Relaxed structures from a DFT study of N on C's site next to P on Si's site in SiC (P63mc); 4H polytype

They can include metastable forms, forms that only their symmetry keeps from distorting, and reference structures, such as a clean host or a free molecule. Many lattices were held, and may come from another functional. Learned potentials proposed many of the starting structures, and made any amorphous part.

A supercell with the defect (47 C, 1 N, 1 P and 47 Si atoms), relaxed in r2SCAN:
96
Lattice="9.2337 5.3311 0 -9.2337 5.3311 0 0 5.3311 10.0772" pbc="T T T"
Si -4.599 2.673 0.005
Si 4.592 2.671 0.027
Si -6.143 5.324 0
Si -3.071 5.329 -0.001
Si 3.073 5.305 0.029
Si -1.527 8.01 0.004
P 5.566 4.989 0.256
C -1.534 2.651 1.859
C 1.538 2.665 1.891
C -6.158 5.322 1.892
C -3.076 5.324 1.89
C -0.009 5.332 1.891
C 3.043 5.341 1.915
C 6.159 5.333 1.925
C -4.624 7.962 1.915
C -1.544 7.999 1.89
C 1.532 8 1.889
C 4.618 7.992 1.891
C -0.009 10.674 1.858
Si 0 1.776 2.515
Si -4.615 4.443 2.527
Si -1.54 4.436 2.508
Si 1.525 4.444 2.531
Si 4.585 4.423 2.496
Si -6.162 7.093 2.531
Si -3.081 7.096 2.529
Si -0.002 7.107 2.521
Si 3.068 7.108 2.527
Si 6.164 7.118 2.512
Si -1.523 9.774 2.511
Si 1.534 9.775 2.506
C -1.539 4.435 4.41
C 1.534 4.439 4.423
C -6.162 7.102 4.422
C -3.074 7.105 4.424
C -0.001 7.105 4.414
C 3.079 7.11 4.42
C 6.156 7.102 4.405
C -4.627 9.762 4.416
C -1.539 9.774 4.406
C 1.535 9.774 4.407
C 4.624 9.776 4.427
C -0.002 12.437 4.41
Si -0.002 5.33 5.04
Si 3.079 5.328 5.04
Si -7.698 7.995 5.043
Si -4.621 7.996 5.038
Si -1.537 7.997 5.039
Si 1.537 7.997 5.034
Si 4.619 7.996 5.042
Si 7.694 7.992 5.035
Si -3.087 10.655 5.031
Si -0.001 10.664 5.036
Si 3.076 10.662 5.043
Si -3.067 5.334 5.053
C 0.004 5.335 6.931
C -4.616 7.995 6.929
C -1.533 8.003 6.931
C 1.539 7.999 6.919
C 4.626 8.002 6.932
C -6.151 10.665 6.927
C -3.076 10.662 6.923
C 0.003 10.668 6.923
C 3.086 10.664 6.933
C -1.539 13.329 6.924
C 1.539 13.33 6.93
C 6.186 10.678 6.966
Si -1.5 6.245 7.59
Si 1.549 6.224 7.557
Si -6.154 8.888 7.557
Si -3.076 8.887 7.553
Si 0.008 8.896 7.557
Si 3.075 8.884 7.555
Si 6.165 8.898 7.554
Si -4.613 11.551 7.564
Si -1.539 11.554 7.555
Si 1.541 11.555 7.566
Si 4.631 11.554 7.555
Si 0 14.221 7.553
N -1.317 6.351 9.359
C -3.054 8.865 9.448
C 3.059 8.874 9.44
C 6.158 8.865 9.448
C -0.01 14.25 9.448
C 1.563 6.219 9.453
C -6.148 8.876 9.454
C 0.011 8.91 9.452
C -4.613 11.538 9.458
C -1.544 11.568 9.452
C 1.533 11.56 9.456
C 4.602 11.564 9.451
Si 0.006 5.37 10.044
Si -1.503 7.986 10.044
Si 1.54 7.998 10.073
Si 0.002 10.677 10.076
Si 1.54 13.334 10.075

A supercell with the defect (47 C, 1 N, 1 P and 47 Si atoms), relaxed in HSE06:
96
Lattice="9.2337 5.3311 0 -9.2337 5.3311 0 0 5.3311 10.0772" pbc="T T T"
Si -4.599 2.672 0.004
Si 4.592 2.669 0.026
Si -6.144 5.324 -0.001
Si 3.071 5.307 0.027
Si -1.527 8.01 0.003
P 5.564 4.988 0.256
C -1.534 2.651 1.859
C 1.538 2.665 1.892
C -6.158 5.322 1.892
C -3.076 5.323 1.89
C -0.009 5.332 1.891
C 3.044 5.342 1.915
C 6.157 5.333 1.925
C -4.624 7.963 1.915
C -1.544 7.999 1.89
C 1.532 8 1.889
C 4.617 7.993 1.892
C -0.009 10.674 1.858
Si 0.001 1.776 2.515
Si -4.615 4.443 2.527
Si -1.54 4.435 2.508
Si 1.525 4.444 2.531
Si 4.585 4.423 2.499
Si -6.162 7.094 2.531
Si -3.081 7.096 2.529
Si -0.002 7.107 2.521
Si 3.068 7.108 2.527
Si 6.164 7.118 2.512
Si -1.524 9.774 2.511
Si 1.533 9.775 2.506
C -1.539 4.435 4.411
C 1.534 4.439 4.423
C -6.162 7.102 4.422
C -3.074 7.104 4.424
C -0.001 7.105 4.414
C 3.079 7.11 4.42
C 6.156 7.102 4.406
C -4.627 9.762 4.417
C -1.539 9.774 4.406
C 1.535 9.774 4.406
C 4.624 9.776 4.427
C -0.002 12.437 4.41
Si -0.002 5.329 5.04
Si 3.079 5.328 5.04
Si -7.698 7.995 5.042
Si -4.621 7.996 5.039
Si -1.537 7.997 5.039
Si 1.537 7.997 5.034
Si 4.619 7.996 5.041
Si 7.694 7.992 5.035
Si -3.087 10.655 5.031
Si -0.001 10.664 5.036
Si 3.076 10.661 5.042
Si -3.066 5.334 5.054
C 0.004 5.335 6.931
C -4.616 7.995 6.93
C -1.533 8.004 6.931
C 1.539 7.999 6.919
C 4.626 8.002 6.932
C -6.151 10.665 6.928
C -3.076 10.663 6.924
C 0.003 10.668 6.923
C 3.086 10.664 6.933
C -1.538 13.329 6.924
C 1.539 13.33 6.93
C 6.186 10.679 6.967
Si -1.5 6.246 7.591
Si 1.549 6.225 7.557
Si -6.154 8.888 7.557
Si -3.076 8.887 7.553
Si 0.008 8.896 7.557
Si 3.075 8.884 7.555
Si 6.165 8.898 7.555
Si -4.613 11.551 7.564
Si -1.538 11.554 7.555
Si 1.541 11.555 7.565
Si 4.631 11.554 7.555
Si 0 14.221 7.553
N -1.315 6.352 9.358
C -3.053 8.865 9.448
C 3.06 8.875 9.44
C 6.157 8.865 9.449
C -0.011 14.251 9.448
C 1.564 6.22 9.452
C -6.148 8.876 9.454
C 0.011 8.911 9.452
C -4.613 11.537 9.458
C -1.544 11.568 9.452
C 1.532 11.561 9.456
C 4.601 11.564 9.451
Si 0.006 5.372 10.042
Si -1.501 7.985 10.042
Si 1.54 7.998 10.072
Si -3.071 10.659 10.076
Si 0.002 10.677 10.075
Si 1.54 13.335 10.075

A supercell with the defect (47 C, 1 N, 1 P and 47 Si atoms), relaxed in PBEsol:
96
Lattice="9.2337 5.3311 0 -9.2337 5.3311 0 0 5.3311 10.0772" pbc="T T T"
Si -4.6 2.674 0.005
Si 4.594 2.667 0.025
Si -6.145 5.323 0
Si -3.07 5.328 0
Si 0.001 5.345 -0.001
Si 3.07 5.309 0.027
Si -1.526 8.009 0.004
P 5.586 5 0.248
C -1.534 2.652 1.86
C 1.539 2.665 1.892
C -6.157 5.323 1.892
C -3.076 5.324 1.89
C -0.008 5.333 1.891
C 3.047 5.342 1.913
C 6.159 5.334 1.923
C -4.622 7.966 1.913
C -1.544 8 1.891
C 1.533 8 1.889
C 4.618 7.993 1.892
C -0.008 10.673 1.858
Si 0 1.776 2.515
Si -4.614 4.444 2.527
Si -1.54 4.436 2.508
Si 1.527 4.444 2.53
Si 4.586 4.425 2.501
Si -6.161 7.095 2.53
Si -3.08 7.097 2.529
Si -0.001 7.107 2.522
Si 3.069 7.108 2.527
Si 6.165 7.119 2.514
Si -1.522 9.775 2.512
Si 1.534 9.775 2.506
C -1.539 4.434 4.409
C 1.534 4.439 4.423
C -6.162 7.102 4.421
C -3.074 7.105 4.424
C -0.001 7.105 4.414
C 3.08 7.11 4.419
C 6.155 7.101 4.406
C -4.626 9.762 4.416
C -1.54 9.774 4.406
C 1.535 9.774 4.406
C 4.624 9.776 4.427
C -0.001 12.436 4.409
Si -0.002 5.329 5.04
Si 3.078 5.328 5.04
Si -7.698 7.995 5.042
Si -4.621 7.996 5.038
Si -1.537 7.996 5.04
Si 1.537 7.997 5.034
Si 4.619 7.996 5.042
Si 7.694 7.991 5.034
Si -3.087 10.655 5.032
Si -0.001 10.663 5.036
Si 3.076 10.661 5.042
Si -3.067 5.334 5.053
C 0.002 5.334 6.932
C -4.616 7.995 6.929
C -1.534 8.002 6.933
C 1.539 7.999 6.919
C 4.626 8.001 6.933
C -6.152 10.665 6.927
C -3.076 10.662 6.924
C 0.003 10.667 6.924
C 3.085 10.664 6.933
C -1.538 13.328 6.923
C 1.539 13.329 6.93
C 6.185 10.678 6.965
Si -1.504 6.243 7.59
Si 1.548 6.225 7.558
Si -6.155 8.888 7.557
Si -3.077 8.887 7.553
Si 0.008 8.895 7.558
Si 3.076 8.884 7.556
Si 6.165 8.896 7.553
Si -4.614 11.551 7.564
Si -1.539 11.553 7.555
Si 1.541 11.555 7.565
Si 4.63 11.555 7.554
Si 0 14.22 7.553
N -1.335 6.341 9.368
C -3.054 8.866 9.448
C 3.063 8.876 9.441
C 6.16 8.868 9.448
C -0.01 14.249 9.448
C 1.562 6.22 9.453
C -6.149 8.875 9.453
C 0.011 8.908 9.453
C -4.613 11.537 9.458
C -1.545 11.568 9.452
C 1.532 11.56 9.456
C 4.605 11.564 9.452
Si 0.005 5.367 10.046
Si -1.505 7.986 10.046
Si 1.54 7.998 10.074
Si 1.54 13.335 10.075

A supercell with the defect (47 C, 1 N, 1 P and 47 Si atoms), relaxed in RPBE:
96
Lattice="9.2337 5.3311 0 -9.2337 5.3311 0 0 5.3311 10.0772" pbc="T T T"
Si -4.6 2.675 0.004
Si 4.594 2.669 0.025
Si -6.144 5.324 0
Si -3.07 5.328 -0.001
Si 3.072 5.308 0.027
Si -1.525 8.008 0.004
P 5.577 4.995 0.251
C -1.534 2.652 1.861
C 1.539 2.665 1.892
C -6.157 5.323 1.892
C -3.076 5.324 1.89
C -0.008 5.333 1.891
C 3.045 5.342 1.915
C 6.162 5.336 1.926
C -4.623 7.964 1.914
C -1.544 7.999 1.891
C 1.532 8 1.889
C 4.618 7.993 1.892
C -0.008 10.673 1.859
Si 0 1.776 2.516
Si -4.614 4.444 2.527
Si -1.54 4.436 2.508
Si 1.526 4.444 2.531
Si 4.586 4.425 2.498
Si -6.161 7.094 2.531
Si -3.08 7.096 2.529
Si -0.001 7.107 2.522
Si 3.069 7.109 2.527
Si 6.165 7.12 2.515
Si -1.521 9.774 2.513
Si 1.534 9.775 2.506
C -1.539 4.435 4.41
C 1.534 4.439 4.423
C -6.162 7.102 4.422
C -3.074 7.105 4.424
C -0.001 7.105 4.414
C 3.08 7.11 4.419
C 6.156 7.102 4.406
C -4.626 9.763 4.414
C -1.539 9.774 4.407
C 1.535 9.774 4.406
C 4.624 9.776 4.426
C -0.001 12.436 4.409
Si -0.002 5.329 5.04
Si 3.079 5.328 5.039
Si -7.698 7.995 5.042
Si -4.621 7.996 5.037
Si -1.537 7.996 5.04
Si 1.537 7.997 5.034
Si 4.619 7.996 5.042
Si 7.694 7.992 5.034
Si -3.087 10.655 5.031
Si -0.001 10.664 5.036
Si 3.076 10.661 5.042
Si -3.067 5.334 5.053
C 0.003 5.334 6.932
C -4.616 7.996 6.928
C -1.534 8.002 6.933
C 1.539 7.999 6.919
C 4.626 8.001 6.933
C -6.152 10.665 6.927
C -3.076 10.663 6.924
C 0.003 10.667 6.924
C 3.085 10.664 6.933
C -1.538 13.329 6.923
C 1.539 13.329 6.93
C 6.185 10.678 6.964
Si -1.504 6.243 7.59
Si 1.548 6.225 7.558
Si -6.154 8.888 7.557
Si -3.077 8.887 7.553
Si 0.008 8.895 7.558
Si 3.075 8.884 7.555
Si 6.165 8.896 7.552
Si -4.614 11.551 7.565
Si -1.539 11.553 7.555
Si 1.541 11.555 7.565
Si 4.63 11.555 7.552
Si 0 14.22 7.554
N -1.341 6.338 9.37
C -3.054 8.867 9.448
C 3.061 8.875 9.44
C 6.162 8.865 9.445
C 4.604 11.567 9.448
C -0.009 14.249 9.448
C 1.561 6.22 9.452
C -6.149 8.876 9.453
C 0.01 8.908 9.453
C -4.613 11.538 9.458
C -1.544 11.568 9.452
C 1.533 11.56 9.456
Si 0.005 5.367 10.046
Si -1.505 7.986 10.046
Si 1.54 7.998 10.073
Si 0.002 10.676 10.076
Si 1.54 13.334 10.075
